RbCsSc2S4 [P-6m2] by PET-MAD-S 1.6+D3(BJ) (machine-learned potential) → average volume per atom 24.7 Å³ per atom
BaPtO3 [P63/mmc] by LDA+SOC → average volume per atom 14.5 Å³ per atom
barium zirconium sulfide Ba4Zr3S10 [I4/mmm] by MACE-MPA-0 (machine-learned potential) → average volume per atom 26.7 Å³ per atom
Ni-Co-Cu-Al compound Ni2Co3Cu3Al2 [Pm] by r²SCAN → average volume per atom 11.7 Å³ per atom
strontium tungsten silver oxide Sr2WAgO6 [C2/m], uniaxial strain ∥ [001]: +3.6% by GGA-PBEsol → average volume per atom 13.7 Å³ per atom
Ti-Mo compound TiMo4 [C2/m], +3% equibiaxial strain in (010) by r²SCAN → average volume per atom 16.2 Å³ per atom
cobalt aluminum silicide Co5Al4Si [P4/mmm] by r²SCAN → average volume per atom 11.1 Å³ per atom
AsAt3 [R-3] by HSE06+D3(BJ) → average volume per atom 36.6 Å³ per atom
Zr-Ta-Al compound ZrTa2Al4 [I4/mmm] by r²SCAN → average volume per atom 17.4 Å³ per atom
niobium iron antimonide Nb6FeSb2 [P-62m] by GGA-PBEsol → average volume per atom 17.7 Å³ per atom
InAl5As4P2 [P3m1], external pressure of 2 GPa by r²SCAN → average volume per atom 22.4 Å³ per atom
Zr2O [P42/mnm] by r²SCAN+SOC → average volume per atom 16.0 Å³ per atom